First-principles data

formula	space group	method	result
yttrium osmium boride YOs₃B₂	P6/mmm, No. 191	MACE-MPA-0 (machine-learned potential)	single-crystal elastic constant C44 115.6 GPa; Poisson's ratio (Voigt–Reuss–Hill average) 0.334; longitudinal sound speed in the polycrystalline material 4.940 km s⁻¹; S-wave velocity of the polycrystalline material 2.467 km s⁻¹; Debye temperature from elastic constants 346.4 K
Ta3Ti3In2	I4mm	AM05	DOS within ~0.2 eV of EF 0.811 states/eV per atom
lithium bismuth telluride Li₃BiTe₄	I4/mmm, No. 139	r²SCAN	volume 27.3 Å³ per atom
ZrMo₃S₂Te₆	P3m1, No. 156	MS-PBEl	computed energy gap 0.00 eV